First-principles data

When ScTa₅ (No. 189) (at 1 GPa) is calculated with PBEsol, the DOS within ~0.2 eV of E_F is 1.278 states/eV per atom and the enthalpy relative to the Cm phase is 66.12 meV per atom.
When Cd₂SiGeP₃Sb (No. 1) is calculated with PET-MAD-S 1.6+D3(BJ) (machine-learned potential) (remark: without LO-TO splitting), the highest Γ-point phonon frequency is 454 1/cm.
When GdCuOSe (No. 129) is calculated with WC, the net spin moment is 1.8 μB/atom.
We ran HSE06 on NbC (No. 71) and found that its calculated bandgap is 0.0 eV. Experimentally, NbC (phase not stated) has a band gap of 0 eV (a metal, no gap).
When Li₂HfSSe₂ (No. 12) is calculated with LDA (remark: doubtful: it includes the strain energy of another functional's geometry), the enthalpy of formation is -1.4 eV/atom.
When Mg₂SnSiAs₄ (No. 82) (-2% (100) biaxial strain) is calculated with HSE06, the unit-cell parameter c is 11.11 Å, the density ρ is 4.131 g/cm3, the mean nearest-neighbor separation is 2.439 Å, the shortest center-to-vertex distance in the Mg coordination polyhedron is 2.583 Å, the maximum distance from Mg to its first-shell neighbors is 2.625 Å and the out-of-plane strain ε_⊥ for the (100) orientation is 2.047 %.
When Cu₂CdSnSeTe₃ (No. 8) (-2% [100] uniaxial strain) is calculated with PBEsol, the volume per atom is 28 Å^3/atom.
When Sn₃Cd₃Se₅Te (No. 156) is calculated with PBEsol, the volume per atom is 25 Å^3/atom.